[r2SCAN] Ag2 O8 Pd1 S2(010) [P-1, no. 2], terminated by O over AgSO, from the bulk band edges: electron affinity = 5.53 eV
[r2SCAN+U] Fe2 K4 O5(100) [P21/c, no. 14], terminated by K over O, from the bulk band edges: electron affinity = 0.24 eV